Computed values

compound & space group & system & functional & volume [A^3/atom] \\
\hline
Ti$_5$Al$_2$ intermetallic & C2/m, No. 12 & under 6 GPa & r2SCAN meta-GGA & 15.8 \\